Computed values

[rev-vdW-DF2] Co(CO)3(NO) adsorbed on bare TiN(100), coverage 0.86 per nm², intact (remark: partly dissociated, with a bond stretched by over 18%): minimum N-Ti distance between adsorbate N and surface Ti = 1.91 Å
[r2SCAN+rVV10] N₂H₄ on a chlorinated rutile TiO₂(110) slab with 2.6 terminal and 2.6 bridging Cl per square nanometre, molecularly adsorbed at 0.87 per nm²: minimum N-Ti distance between adsorbate N and surface Ti = 2.31 Å, shortest H···O hydrogen-bond distance (adsorbate N-H donor) = 2.26 Å, largest adsorption-induced change in N-N bond length = 0.022 Å, largest N-H bond length change upon adsorption = 0.008 Å